DFT results

At the r²SCAN+U+rVV10 level, VOF3 in P-421m shows a shear modulus of 17 GPa and a Young's modulus of 40 GPa.
According to HSE06+D3, Te4O9 in R-3 has a computed band gap of 3.72 eV.
At the HSE06 level, LiGeAsO5 in C2/m (temperature: 300) shows a lattice thermal conductivity along c at 300 K by the Boltzmann equation in HSE06 of 1.31 W/(m K).
According to the Bethe-Salpeter equation (on r²SCAN's bands), BC20BrF14 in P-1 has a binding energy of the lowest singlet exciton by the Bethe-Salpeter equation of 1.636 eV, a height of the lowest singlet exciton above the lowest triplet of 766.7 meV, a best-polarised oscillator strength of the first bright exciton of 0.5 per nm³, a total oscillator strength of the first bright exciton of 0.15 per nm³, a separation of the lowest singlet from the first that isn't dark of 0.000 meV and a height of the first bright exciton above the lowest singlet of 0.000 meV.
At the PBEsol level, Sc3B4O in R-3m shows a phonon-limited resistivity at 300 K along the best direction of 13.86 μΩ cm, a ratio of the highest to the lowest resistivity by direction of 1.30, a phonon-limited resistivity at 77 K by Ziman's formula of 0.38 μΩ cm, a rise of the phonon-limited resistivity with temperature at 300 K of 0.531 % per K, a Drude lifetime of the electrons at 300 K of 24.5 fs and a plasma energy in PBEsol of 3.65 eV.
At the r2SCAN level, Ti2NbB6 in P6/mmm shows a phonon-limited resistivity at 300 K of 6.9 μΩ cm.
According to PBEsol, with HSE06's band energies, CuBTe2 in I-42d (carriers: holes) has a hole mobility from full matrix elements, along the best axis of 5900 cm²/(V s), a hole mobility in the basal plane, where the crystal is tetragonal, trigonal or hexagonal of 4100 cm²/(V s), a hole mobility along c, where the crystal is tetragonal, trigonal or hexagonal of 5900 cm²/(V s), a weighted hole mobility of 820 cm²/(V s), a momentum relaxation time of holes of 840 fs and a size of the Seebeck coefficient with 10¹⁸ holes per cm³, by that model of 280 μV/K.
At the HSE06 level, Bi3ZnGe3As5O24 in P3 shows a computed least direct gap of 4.16 eV, a density of 6.77 g/cm³ and an energy above competing phases of 20 meV/atom.
At the r2SCAN level, Na3IrB in P4/nmm shows a formation energy of -0.15 eV/atom.
According to r2SCAN, CrFeAl4 in P1 has a volume of 14.0 Å³/atom.
According to r2SCAN, BaLaScZrO6 in Pc has a shear modulus of 80 GPa and a Young's modulus of 205 GPa.
At the r2SCAN level, Sc3Sb2S in P-3m1 shows a density of 5.01 g/cm³, an energy above competing phases of 63 meV/atom, a cohesive energy of 4.75 eV/atom and a states at Fermi level of 0.32 per eV per atom.